Na2PbI4 (Cmmm, #65)
functional: HSE06
calculated maximum bandgap in the neighbourhood of the Fermi energy: 3.596 eV
calculated HOMO-LUMO gap: 3.596 eV

YScN2 (C2/m, #12)
functional: HSE06
calculated maximum bandgap in the neighbourhood of the Fermi energy: 1.018 eV
calculated HOMO-LUMO gap: 1.018 eV